DFT results

At the hybrid DFT (HSE06) level, the (101̄0) surface plane of hexagonal Cu₅In [#189] (7.9 Å thick) shows an electron work function of 4.40 eV.
At the DFT (r2SCAN) level, Ca2MgPt4Si3 [P-4m2] shows a lattice parameter a of 4.187 angstrom and a cell parameter along the c axis of 10.25 angstrom.
At the HISS level, Nb8Ni3Pt [I4mm] shows a calculated energy gap of 0.00 eV.
At the DFT (PBEsol) level, orthorhombic Ba₄MnTaO₈ [#65] (remark: doubtful) shows a calculated widest DOS gap near the Fermi level E_F of 0.417 eV.
At the r²SCAN+D3(BJ)-ATM level, the (001) surface plane of triclinic Mg₂CuAs₂O₈ [#2] (18.6 Å thick) shows an E_vac − E_CBM of 5.81 eV.
At the LDA (VWN) level, orthorhombic Cu₂CdGeSe₂S₂ [#42] (remark: doubtful: it includes the strain energy of another functional's geometry) shows an enthalpy of mixing ΔH_mix from the I4̄2m end members Cu₂CdGeSe₄ and Cu₂CdGeS₄ of 6.830 meV atom⁻¹.
According to HISS, hexagonal Zr₃PtPd₂Al₃ [#189] has a calculated energy gap of 0.00 eV.
According to HSE06+D3, a 2D sheet of rhombohedral Cu₂SnCl₆ [#148] (2-layer) has a valence band maximum below the vacuum level of 6.98 eV.
According to hybrid DFT (HSE06), a Na_Cu center in orthorhombic copper germanium sulphide [#44] (dopant: Na, 10%) has an average DOS within approximately ±0.4 eV of the Fermi level of 0.011 states/eV per atom.
According to hybrid DFT (HSE06), the (112̄0) surface plane of trigonal LaGa₂Si₂ [#164] (12.8 Å thick) has a calculated energy gap of 0.00 eV.
According to DFT (r2SCAN), a neutral Bᵢ center in rhombohedral LaHfP₂ [#166] (28-atom host supercell) has a maximum change in position of a host atom of 0.418 angstrom.
At the PET-OMat-S (machine-learned potential) level, ScZrRh2 [Fm-3m] shows a lowest zone-center optical phonon frequency (negative if imaginary) of 111.0 1/cm.
At the hybrid DFT (HSE06) level, the (010) surface of TlCuTiTe3 [P21/m] (3.9 Å film) shows a calculated energy gap of 1.76 eV.
At the DFT (PBEsol) level, RhZn2Ga [P21/m] (remark: without LO-TO splitting) shows a highest phonon wavenumber at q = 0 (without LO–TO splitting) of 264 1/cm.
According to BEEF-vdW, the (100) surface plane of tetragonal V₃Mo₄ [#139] (6.1 Å thick) (remark: doubtful: it includes the strain energy of another functional's geometry) has a surface formation energy of 3.25 J/m^2.
At the vdW-DF-cx level, a Bi_Mg center in tetragonal RbKMgCl₄ [#107] (1 of 5 replaced) shows a net spin magnetization integrated over the cell of 1 Bohr magnetons and a maximum local spin moment of 0.670 Bohr magnetons.
According to DFT-LDA, a Br_O center (site 1 of 2) in orthorhombic aluminum(III) oxide [#60] (1 of 24 replaced) has a net spin magnetization integrated over the cell of 0.925 Bohr magnetons and a maximum local spin moment of 0.077 Bohr magnetons.
At the DFT (r2SCAN) level, a neutral Ga vacancy in Sc4Rh2PtGa [R-3m] (32-atom cell, from the pure elements) shows a formation enthalpy of 1.32 eV.
At the DFT-LDA level, Ni15AgB8 [Imm2] shows an average DOS within approximately ±0.4 eV of the Fermi level of 0.621 states/eV per atom.
According to DFT-LDA, a Cl_N center (site 2 of 2) in orthorhombic Nb₄Cr₄CN₃ [#38] (1 of 6 replaced) has an average DOS within approximately ±0.4 eV of the Fermi level of 0.475 states/eV per atom.
According to HISS, the (110) surface plane of tetragonal Mg₂SeTe [#122] (4.4 Å thick) has a valence band maximum below the vacuum level of 6.98 eV.
According to DFT (r2SCAN), a Co_Ag center in monoclinic disilver dichromate [#12] (1 of 6 replaced) has a net spin magnetization integrated over the cell of 4 Bohr magnetons and a maximum local spin moment of 2.553 Bohr magnetons.
According to hybrid DFT (HSE06), the (101̄0) surface plane of trigonal Ti₃TaSn₂ [#164] (8.1 Å thick) has an electron work function of 4.28 eV.
At the r²SCAN+rVV10 level, tetragonal KTaN₂ [#122] shows a cell volume per atom of 18.0 Å³/atom.